Computed values

Crystal; Space group; Case; Functional; Remark; Result; observed
Zn4Mg3Se7; R3m; Se-site Bi (site 7 of 7), 1 of 21 replaced; DFT-PBEsol; -; substitution energy E_sub 3.74 eV; -
Mg5Zn; Pmmm; Cd substituting for Zn, 1 in 12; DFT-r2SCAN; -; mean density of states in a window of roughly ±0.4 eV centred on E_F 0.365 states/eV per atom; -
Cd5S3Se2; Imm2; (010) surface, 10.5 Å film; DFT-HSE06; -; calculated direct band gap 2.314 eV; -
Al2GaN2As; P3m1; -; DFT (LDA); -; mean density of states in a window of roughly ±0.4 eV centred on E_F 0.132 states/eV per atom; -
Zn4Cd2S3Se3; Pm; Se-site Cl (site 2 of 3), 1 of 6 replaced; r2SCAN+D3(BJ); -; substitution energy E_sub 0.93 eV; -
Mn4FePtNi4; P4/m; (110) surface, 9.4 Å film; DFT-PBEsol; -; E_vac − E_F 4.04 eV; -
AlGa7As2Sb6; Cm; neutral interstitial O, 32-atom supercell, elemental reference states; DFT (LDA); doubtful: it includes the strain energy of another functional's geometry; E_form -2.55 eV; -
Cs2MnCl4; C2/m; -; DFT-r2SCAN; -; largest local magnetic moment (spin contribution) 4.501 Bohr magnetons; Cs2MnCl4 (α (low-temperature, K2NiF4 type), I4/mmm): ordered moment = 4.9 μB (for Mn, 4.2 K, neutron diffraction)
Co2Rh (0 0 1); P4/nmm; d_slab = 10.4 Å; optPBE-vdW; -; E_vac − E_F 5.22 eV; -
PtNi3; Cmmm; neutral Ni vacancy (site 2 of 3), 32-atom cell, Ni-rich; GAM; doubtful: it includes the strain energy of another functional's geometry; E_form 1.76 eV; -
ZnBeTe2; Cm; -; DFT-PBEsol; -; static relative permittivity 10.0; -
ZnMg3Se4; P-43m; -; DFT-HSE06; -; formation energy -1.27 eV atom⁻¹; -
BiNa2Rb (1 0 0); Pmmn; d_slab = 10.9 Å; DFT-PBEsol; -; surface energy per unit area 0.32 J m-2; -
Rb2ZrCl4Br2; I4/m; (101) surface, 6.0 Å film; GAM; -; ionization potential (IP) 6.73 eV; -
SnSc2N; P63/mmc; -; r2SCAN+SOC; -; formation energy -1.43 eV atom⁻¹; -
Y4BSe3; Cmmm; -; DFT-PBEsol; -; V/N 22.2 Å^3/atom; -
Zn2HgSe3; Cc; -; OFR2; -; effective mass of electrons 0.05 m_e; -
Al2Zn2Mg7 (0 1 0); C2/m; d_slab = 8.2 Å; DFT-PBEsol; doubtful; mean density of states in a window of roughly ±0.2 eV centred on E_F 0.408 states/eV per atom; -
NiBiAsO5; P-1; -; r2SCAN+rVV10; -; largest local magnetic moment (spin contribution) 1.694 Bohr magnetons; -
Cu3AgSr2P4; C222; Cu-site Ni (5-fold site), 1 of 9 replaced; BEEF-vdW; -; substitution energy E_sub -0.77 eV; -
L12 AgPt3; Pm-3m; -; SOGGA; -; mean density of states in a window of roughly ±0.2 eV centred on E_F 0.908 states/eV per atom; -
CaP2N4; Cc; neutral N vacancy defect (site 2 of 4), 28-atom supercell, elemental reference states; PET-OMat-S (machine-learned potential); -; E_form 3.01 eV; -
Ni7Ti6; R-3m; neutral Ti vacancy defect (15-fold site), Ti-rich limit, 52-atom supercell; DFT-PBEsol; -; E_form 3.00 eV; -
Pd3Co2; R-3m; -; SevenNet-l3i5 (machine-learned potential); without LO-TO splitting; highest Γ-point phonon frequency 287 cm^-1; -